Computed values

| Compound | Symmetry | System | Method | Remark | Result |
|---|---|---|---|---|---|
| α-quartz SiO2 | - | Ge-H pair (Ge_{Si}–H_{i}), net spin 0 μB at charge +1 and 1 μB at charge 0 | DD-r2SCAN | it has rearranged away from the named sites; one charge is never the lowest (negative U); other motions may carry the capture; one vibration describes it poorly; the carrier changes its orbital on the way; such barriers missed their lab check, and real ones can be far lower | electron capture barrier from Marcus theory (initial charge state +1) 0.03 eV |
| monoclinic HfO2 | #14 | C-vacancy pair (C_{O}–V_{O}), on the O site with 4 Hf neighbours at a mean 2.20 Å and the O site with 3 Hf neighbours at a mean 2.08 Å, net spin 1 μB at charge +1 and 0 μB at charge 0 | DD-r2SCAN | one charge is never the lowest (negative U); the host also self-traps holes; such barriers missed their lab check, and real ones can be far lower | Marcus-theory energy barrier to hole capture, initial charge 0 0.74 eV |
| 4H-SiC | P63mc | B on C's site next to a vacancy of Si, on the hexagonal site of Si and the quasi-cubic site of C, net spin 1 μB at charge +2 and 0 μB at charge +1, in a metastable form at charge +1 | DFT (r2SCAN) | it has rearranged away from the named sites; a lower state was found; one charge is never the lowest (negative U); the same atoms are lower as another defect; such barriers missed their lab check, and real ones can be far lower | electron capture barrier from Marcus theory (initial charge state +2) 1.70 eV; classical hole capture barrier at charge +1 from the configuration coordinate diagram 0.55 eV; Marcus-theory energy barrier to hole capture, initial charge +1 0.42 eV |
| GaN | - | Fe-vacancy pair (Fe_{Ga}–V_{N}), net spin 5 μB at charge +3 and 4 μB at charge +2, in a metastable form at charge +2 | DD-r2SCAN | the carrier moves to other atoms on the way, and a lower barrier may exist; such barriers missed their lab check, and real ones can be far lower | electron capture barrier from Marcus theory (initial charge state +3) 1.32 eV |